{"formula": "ordered TiS1.5Se0.5", "case": "two-dimensional (2D) nanosheet, uniaxial strain of +1% parallel to the shortest primitive vector", "xc": "GFN1-xTB (tight binding)", "total energy per atom referenced to zero strain [meV/atom]": 0.465, "in-plane uniaxial stress (+ tensile, − compressive) [N/m]": 0.470}
{"formula": "ordered Hg0.4Zn0.6Se0.2Te0.8", "sg": "Imm2, No. 44", "case": "(001) in-plane biaxial strain of +3%, no out-of-plane cell relaxation", "xc": "DFT (LDA)", "remark": "doubtful", "total energy per atom referenced to zero strain [meV/atom]": 15.78}
{"formula": "Cu3S3SeV", "sg": "R3m, No. 160", "case": "biaxially strained by +0.75% in the (0001) plane", "xc": "DFT-r2SCAN", "total energy per atom referenced to zero strain [meV/atom]": 0.414, "mean in-plane stress σ∥ (positive = tensile) [GPa]": 0.575}
{"formula": "zinc blende InP", "sg": "F-43m, No. 216", "case": "uniaxial [001] strain of +2.4%", "xc": "Vashishta (force field)", "total energy per atom referenced to zero strain [meV/atom]": 2.807, "uniaxial stress (tension positive) [GPa]": 1.463}
{"formula": "4H-CSi", "case": "(0001) in-plane biaxial strain of +1.5%, no out-of-plane cell relaxation", "xc": "DFT-PBE", "total energy per atom referenced to zero strain [meV/atom]": 8.310, "mean in-plane stress σ∥ (positive = tensile) [GPa]": 8.270}
{"formula": "yttrium gallium aluminum nitride (YGaAl2N4)", "sg": "C2/m, No. 12", "case": "uniaxially strained by +1% along [100], zero transverse strain", "xc": "DFT-r2SCAN", "total energy per atom referenced to zero strain [meV/atom]": 1.429, "uniaxial stress (tension positive) [GPa]": 4.714}
{"formula": "MgGa2GeN4", "sg": "I-4", "case": "+3% biaxial strain in the (110) plane, other dimensions held", "xc": "PET-MAD-S 1.6 (machine-learned potential)", "total energy per atom referenced to zero strain [meV/atom]": 26.77, "mean in-plane stress σ∥ (positive = tensile) [GPa]": 11.58}
{"formula": "ordered Zr0.5Hf0.25Ti0.25O2", "sg": "P1, No. 1", "case": "biaxially strained by -0.5% in the (100) plane", "xc": "SevenNet-l3i5 (machine-learned potential)", "total energy per atom referenced to zero strain [meV/atom]": 0.617, "mean in-plane stress σ∥ (positive = tensile) [GPa]": -1.705}
{"formula": "ordered Hf0.4Zr0.4Ti0.2N", "sg": "I4mm, No. 107", "case": "[001]–[110] shear strain: +1.2%", "xc": "PET-OMAD-S (machine-learned potential)", "total energy per atom referenced to zero strain [meV/atom]": 0.552, "τ [GPa]": 1.305}
{"formula": "intermetallic Fe2Co3Ni3", "sg": "P4mm, No. 99", "case": "uniaxially strained by -2.25% along [110], zero transverse strain", "xc": "DFT-PBEsol", "remark": "doubtful", "total energy per atom referenced to zero strain [meV/atom]": 7.343}
{"formula": "GaAl4PAs4", "sg": "R3m", "case": "+1% biaxial strain in the (0001) plane", "xc": "DFT-PBE", "total energy per atom referenced to zero strain [meV/atom]": 2.214, "mean in-plane stress σ∥ (positive = tensile) [GPa]": 1.520}
{"formula": "WO3", "sg": "Pm-3m", "case": "-4.5% uniaxial strain along [001]", "xc": "DFT-PBEsol", "total energy per atom referenced to zero strain [meV/atom]": 66.63, "uniaxial stress (tension positive) [GPa]": -36.43}